compound & system & functional & remark & energy of the parent bulk crystal relative to the bulk monoclinic (P21/c) phase [meV per cation] \\
\hline
a free-standing (101) film of 8 cation layers cut from polar orthorhombic (Pca21) Hf0.5Zr0.5O2 & polar axis c, Hf and Zr in alternate planes, with 1 NH3 taken up on each face per 37 Å² cell & LDA on r2SCAN+rVV10 geometries & not checked against measurements & 43.3 \\